At the r²SCAN+rVV10 level, W4S3Se5 (Cm) (Cm ordering, 40% unlike pairs) shows a calculated E_g^dir of 1.488 eV. According to SevenNet-0 (machine-learned potential), AgAuS (Cmcm) has a lowest Γ-point phonon frequency excluding acoustic modes (imaginary reported as negative) of 19.53 cm⁻¹.